Computed values

Crystal	Space group	Method	Remark	Result
C₁₉H₁₃N₅O₂	No. 9	r2SCAN+rVV10	-	valence-band hole effective mass at an angle of 15° to the reciprocal axis a* 7.8 m_0; hole effective mass at 15 degrees from the crystallographic c direction 10 m_0; hole effective mass along the b axis 23 m_0
Au1 Br4 Li1	No. 14	r2SCAN+rVV10	-	conduction-band effective mass 0.93 m_0
Ca1 Ga1 Rh2	No. 194	r2SCAN meta-GGA	-	Bader partial charge averaged over Ca sites 1.36 e; Bader partial charge averaged over Rh sites -0.84 e; Bader partial charge averaged over Ga sites 0.31 e
TlNi(SO4)2	C2/m	r2SCAN+U	-	d_NN(S–O) 1.45 angstrom; d_NN(Ni–O) 1.97 angstrom; d_NN(Tl–O) 2.93 angstrom
Br4 Cs1 Fe1 K1	No. 2	r2SCAN+U+rVV10 shifted to the HSE06 gap	-	index of refraction at 49° to the b-axis for a wavelength of 589 nm 1.76; index of refraction at 45° to the b-axis for a wavelength of 589 nm 1.77; refractive index n for 589 nm light polarised at 50° to the c axis 1.79
Co7 Si6 Y4	No. 229	r2SCAN meta-GGA	-	density of states at the Fermi level 0.61 per eV per atom
BaRh2AsP	Cmcm	r2SCAN meta-GGA	-	enthalpy of formation -1.03 eV per atom
Au2 Ni2 Y5	No. 64	r2SCAN meta-GGA	-	interband ε_2 at 0.5 eV 89; interband ε_2 at 0.75 eV 54; interband ε_2 at 1 eV 36; interband ε_2 at 1.25 eV 26; interband ε_2 at 1.5 eV 21; interband ε_2 at 2 eV 16
Ag2Ga3Al6	R-3m	r2SCAN meta-GGA	-	reflectance at 450 nm 87 %; reflectance at 550 nm 89 %; reflectance at 633 nm 89 %; reflectance at 650 nm 89 %
N9 Pr5 Si3	No. 64	HSE06 hybrid DFT	4f levels left out	calculated direct band gap 2.69 eV
In5 Ir1 Na1	No. 123	r2SCAN meta-GGA	-	interband ε_2 at 0.5 eV 48; interband ε_2 at 0.75 eV 32; interband ε_2 at 1 eV 42; interband ε_2 at 1.25 eV 37; interband ε_2 at 1.5 eV 33; interband ε_2 at 2 eV 24
Cl6 Cs1 Ge1 V1	No. 149	r2SCAN+U+rVV10	-	average volume per atom 31.7 Å³/atom
Ir1 S2	No. 12	r2SCAN meta-GGA	-	elastic stiffness constant C46 -5.2 GPa
Au2 O1 Y4	No. 11	r2SCAN meta-GGA	-	average volume per atom 24.5 Å³/atom
La4 Ni1 Zn1	No. 216	r2SCAN meta-GGA	-	d_NN(La–Ni) 2.89 angstrom; minimum Zn–Zn interatomic distance 2.91 angstrom; d_NN(La–Zn) 3.48 angstrom
Cu1 O7 Si2 Sr2	No. 113	r2SCAN meta-GGA	-	electron DOS effective mass 27 m_0; N_C (300 K) 3.5e+21 cm^-3; spacing of the two lowest conduction bands in the spin channel of the CBM 2.46 eV; hole effective mass m_h* 13 m_0; m_h* (DOS) 18 m_0; N_V (300 K) 1.8e+21 cm^-3